First-principles data

crystal, case, method, remark, shortest edge of the pseudocubic cell [Å], middle edge of the pseudocubic cell [Å], longest edge of the pseudocubic cell [Å]
polar Pca2₁ phase of HfO2 with 12.5 cat.% Y and compensating vacancies on 3.12% of O sites, "polar-phase (001) in-plane lattice, ε_∥ = +2%, this phase in its lowest-energy epitaxial orientation, single quasirandom Hf28Y4O62 supercell", r2SCAN+rVV10, not checked against measurements, 5.002, 5.158, 5.349